DFT results

InGaNAs in R3m, -1% (0001) biaxial strain / DFT-r2SCAN (remark: without LO-TO splitting) / highest zone-center phonon: 574 cm-1
Cs4CuAu2Ag in Pmm2 / MACE-MPA-0 (machine-learned potential) / shear modulus (Hill average): 5.53 GPa / Young's modulus (Hill average): 14.38 GPa / highest zone-centre vibration of the computed cell: 155.6 cm⁻¹ / energy of mixing from Cs4Au3Ag and Cs4Cu3Ag in the Pmm2 structure: -9.757 meV/atom / Poisson's ratio (Hill average): 0.301 / longitudinal speed of sound in a polycrystal: 1.921 km/s
Ti6LiZn2Sn3 in C2/m / DFT-HSE06 / density of states within about 0.4 eV of the Fermi level: 0.569 states/eV per atom / highest zone-centre vibration of the computed cell: 431.7 cm⁻¹ / energy of mixing from Ti2ZnSn and Ti2LiSn in the P4/mmm structure: -6.818 meV/atom
ordered Mg0.25Hg0.375Zn0.375Se in P3m1 / PET-OMAD-S+D3(BJ) (machine-learned potential) / volume: 24.8 Å³/atom
YAg2Al3 in P6/mmm / DFT-HSE06 / lowest optical phonon at the zone centre (negative if imaginary): 83.08 cm⁻¹
LaYRu2Co2B4 in C222, +0.75% uniaxial strain along [100] / rev-vdW-DF2 / volume: 13.9 Å³/atom
CsRbTe2 in Pmc21, +2% biaxial strain in the (001) plane / DFT-HSE06 / longest distance from Rb to its first shell of neighbours: 4.502 Å
KCuCl2 in I-42d / DFT-HSE06 / formation energy: -1.34 eV/atom
ordered Mg0.75Zn0.25O in Pm-3m, -1% (001) biaxial strain / DFT-HSE06 / theoretical smallest direct gap: 5.275 eV
ZrV3P2 in I4mm / LAK / density of states within about 0.2 eV of the Fermi level: 0.705 states/eV per atom
KVCl6 in R-3 / DFT-HSE06 / theoretical smallest direct gap: 2.016 eV
VWGe2Si2 in P4mm / revTPSS / formation energy: -0.38 eV/atom